Computed values

Compound  Case  Method  Remark  Result
amorphous phase of In-Ga-Zn-O with 2:2:1 cation stoichiometry  O atom (bonded to 1 In, 1 Ga and 2 Zn; 3.36 Å from the defect) at interstitial H (charge +1; as a hydroxyl; nearest metals In at 2.7 Å, Zn at 2.9 Å, In at 3.0 Å, Zn at 3.0 Å and In at 3.0 Å)  HSE06 on r2SCAN geometries  such values missed their lab check; a learned potential made the glass; includes a lasting rearrangement of the glass  quadrupole coupling C_Q of ¹⁷O 3.43 MHz
gallium zinc oxide (amorphous, 1 Ga per 1 Zn)  O atom (bonded to 3 Ga; 3.13 Å from the defect) at an O vacancy (charge +2; the missing O was bonded to 2 Ga and 1 Zn; nearest metals Ga at 1.7 Å, Ga at 2.0 Å, Zn at 2.3 Å, Ga at 2.6 Å and Ga at 2.7 Å)  LAK on r2SCAN geometries  such values missed their lab check; a learned potential made the glass  quadrupole coupling C_Q of ¹⁷O 5.71 MHz
amorphous phase of In-Ga-Zn-O with 1:4:1 cation stoichiometry  O atom (bonded to 2 Ga and 1 Zn; 3.65 Å from the defect) at an O vacancy holding one H (charge -1; as H on metal; the missing O was bonded to 3 Ga; nearest metals Ga at 1.5 Å, Ga at 2.1 Å, Ga at 2.4 Å, Ga at 3.7 Å and Ga at 3.8 Å)  HSE06 on r2SCAN geometries  such values missed their lab check; a learned potential made the glass; metals trap two of the electrons, and in HSE06 such forms are almost never as stable as charge +1  quadrupole coupling C_Q of ¹⁷O 4.67 MHz
amorphous phase of In-Ga-Zn-O with 4:1:1 cation stoichiometry  O atom (bonded to 4 In; to 3 In without the defect; 3.81 Å from the defect) at an O vacancy (charge 0; the missing O was bonded to 4 In; nearest metals In at 2.0 Å, In at 2.1 Å, In at 2.5 Å, In at 2.7 Å and Ga at 3.4 Å)  LAK on r2SCAN geometries  such values missed their lab check; a learned potential made the glass  quadrupole coupling C_Q of ¹⁷O 2.88 MHz
amorphous phase of In-Ga-Zn-O with 3:1:1 cation stoichiometry  O atom (bonded to 2 In, 1 Ga and 1 Zn at 1.99 to 2.34 Å), non-defective cell, melt-quench realization 5  DFT-r2SCAN  such values missed their lab check; a learned potential made the glass  quadrupole coupling C_Q of ¹⁷O -2.08 MHz; field-gradient asymmetry η 0.78
In₂O₃ (amorphous)  O atom (bonded to 4 In; 2.98 Å from the defect) at an O vacancy holding one H (charge +1; as H on metal; the missing O was bonded to 4 In; nearest metals In at 2.3 Å, In at 2.4 Å, In at 2.5 Å, In at 2.6 Å and In at 3.5 Å)  LAK on r2SCAN geometries  such values missed their lab check; a learned potential made the glass  quadrupole coupling C_Q of ¹⁷O -2.68 MHz
InGaZnO₄ (amorphous)  O atom (bonded to 1 In, 1 Ga and 1 Zn; 2.72 Å from the defect) at an O vacancy holding one H (charge -1; as H on metal; the missing O was bonded to 2 In and 1 Zn; nearest metals In at 1.8 Å, In at 1.9 Å, Zn at 2.2 Å, Ga at 2.8 Å and Ga at 3.0 Å)  LAK on r2SCAN geometries  such values missed their lab check; a learned potential made the glass; the structure isn't a minimum in HSE06; it may ionize in a larger cell; metals trap two of the electrons, and in HSE06 such forms are almost never as stable as charge +1  quadrupole coupling C_Q of ¹⁷O 4.00 MHz
indium zinc oxide (amorphous, 1 In per 5 Zn)  O atom (bonded to 1 In and 3 Zn at 1.97 to 2.18 Å) (the lower in coupling of 2 such), non-defective cell, melt-quench realization 3  DFT-r2SCAN  such values missed their lab check; a learned potential made the glass  quadrupole coupling C_Q of ¹⁷O 1.59 MHz; field-gradient asymmetry η 0.21
amorphous Ga2O3  O atom (bonded to 3 Ga; 2.92 Å from the defect) at an O vacancy (charge +2; the missing O was bonded to 3 Ga; nearest metals Ga at 1.6 Å, Ga at 2.0 Å, Ga at 2.1 Å, Ga at 3.6 Å and Ga at 3.6 Å)  LAK on r2SCAN geometries  such values missed their lab check; a learned potential made the glass; includes a lasting rearrangement of the glass  quadrupole coupling C_Q of ¹⁷O 5.63 MHz
amorphous In-Ga oxide (In:Ga = 2:1)  O atom (bonded to 2 In and 1 Ga; 2.49 Å from the defect) at interstitial H (charge -1; as H on metal; nearest metals In at 1.7 Å, Ga at 2.6 Å, In at 2.8 Å, In at 3.0 Å and In at 3.4 Å)  DFT-r2SCAN  such values missed their lab check; a learned potential made the glass; usually not the lowest form at this charge; includes a lasting rearrangement of the glass  quadrupole coupling C_Q of ¹⁷O 6.27 MHz; field-gradient asymmetry η 0.16
amorphous In-Ga-Zn oxide (In:Ga:Zn = 1:2:1)  O atom (bonded to 1 In, 1 Ga and 1 Zn; 3.09 Å from the defect) at an O vacancy (charge 0; the missing O was bonded to 1 In, 1 Ga and 1 Zn; nearest metals In at 1.3 Å, Ga at 1.7 Å, Zn at 3.2 Å, In at 3.4 Å and Zn at 3.5 Å)  DFT-r2SCAN  such values missed their lab check; a learned potential made the glass; includes a lasting rearrangement of the glass  quadrupole coupling C_Q of ¹⁷O 4.53 MHz; field-gradient asymmetry η 0.74
gallium zinc oxide (amorphous, 5 Ga per 1 Zn)  O atom (bonded to 3 Ga; 3.72 Å from the defect) at interstitial H (charge -1; as a hydroxyl; nearest metals Ga at 2.4 Å, Ga at 2.5 Å, Ga at 2.5 Å, Ga at 2.6 Å and Zn at 2.6 Å)  HSE06 on r2SCAN geometries  such values missed their lab check; a learned potential made the glass; metals trap two of the electrons; includes a lasting rearrangement of the glass  quadrupole coupling C_Q of ¹⁷O 5.92 MHz
indium zinc oxide (amorphous, 5 In per 1 Zn)  O atom (bonded to 4 In; 2.99 Å from the defect) at interstitial H (charge +1; as a hydroxyl; nearest metals In at 2.6 Å, In at 2.8 Å, In at 2.9 Å, In at 2.9 Å and In at 3.1 Å)  DFT-r2SCAN  such values missed their lab check; a learned potential made the glass  quadrupole coupling C_Q of ¹⁷O 3.33 MHz; field-gradient asymmetry η 0.55
indium gallium oxide (amorphous, 3 In per 1 Ga)  O atom (bonded to 2 In and 1 Ga at 1.81 to 2.16 Å), non-defective cell, melt-quench realization 7  HSE06 on r2SCAN geometries  such values missed their lab check; a learned potential made the glass  quadrupole coupling C_Q of ¹⁷O 5.75 MHz
amorphous In-Ga-Zn oxide (In:Ga:Zn = 2:1:2)  O atom (bonded to 1 In, 1 Ga and 1 Zn; 3.41 Å from the defect) at an O vacancy with one H 2.2 Å away (charge -1; as H on metal; the missing O was bonded to 1 In and 3 Zn; the metals nearest to the vacant site are Zn at 1.5 Å, In at 1.9 Å, Zn at 2.4 Å, Zn at 2.5 Å and Zn at 3.7 Å)  HSE06 on r2SCAN geometries  such values missed their lab check; a learned potential made the glass; metals trap two of the electrons, and in HSE06 such forms are almost never as stable as charge +1  quadrupole coupling C_Q of ¹⁷O 5.28 MHz
indium zinc oxide (amorphous, 2 In per 1 Zn)  O atom (bonded to 3 In and 1 Zn; 3.15 Å from the defect) at an O vacancy (charge 0; the missing O was bonded to 3 In; nearest metals In at 1.6 Å, In at 2.0 Å, In at 2.1 Å, Zn at 3.6 Å and Zn at 3.6 Å)  LAK on r2SCAN geometries  such values missed their lab check; a learned potential made the glass  quadrupole coupling C_Q of ¹⁷O 3.38 MHz